With PET-OMAD-S (machine-learned potential), we obtain for tetragonal PbHgS2 (P-4m2) a frequency of the lowest Γ-point optical mode (negative values denote imaginary frequencies) of 12.45 cm^-1.
Calculations on rhombohedral TaVC2 (R-3m) (with the lattice vectors of HfTaC2) with HSE06 yield a density of states within about 0.2 eV of the Fermi energy of 0.351 states/eV per atom and an avg. Fermi velocity vF of 5.485 10⁵ m/s.
With PET-MAD-S 1.6 (machine-learned potential), we obtain for tetragonal Mg4GeS5 (I4) a frequency of the lowest Γ-point optical mode (negative values denote imaginary frequencies) of 96.20 cm^-1.
Calculations on Mg2RuIn3 (R-3m) with PBEsol+DMFT yield a theoretical band-gap energy of 0.00 eV.
With PBEsol, we obtain for tetragonal Al2GaP2Sb (I-4m2) an electron band mass of 0.36 m0.
With PBEsol, we obtain for hexagonal ZnBaGe (P63/mmc) (+2.4% biaxial strain parallel to (0001), zero out-of-plane strain) (remark: without LO-TO splitting) a top zone-centre optical mode of 174 cm^-1.
With HISS, we obtain for trigonal PbCdSSe (P3m1) (with the lattice vectors of CdHgSSe) a theoretical minimum direct band gap of 1.780 eV.
With r2SCAN, we obtain for hexagonal Sc2MgB6 (P6/mmm) an E_form of -0.67 eV atom⁻¹.
With TASK, we obtain for Zn4SiGeO8 (F-43m) an electron band mass of 0.32 m0.
Calculations on TaSiC2 (P63mc) with MS-PBEl yield a mean atomic volume of 12.3 Å^3/atom.
Calculations on monoclinic InBiNa2Te4 (P2/m) with HSE06 yield an electron band mass of 0.29 m0.
With ωB97X, we obtain for monoclinic Hg4Mg2Se5S (Cm) a theoretical band-gap energy of 5.36 eV.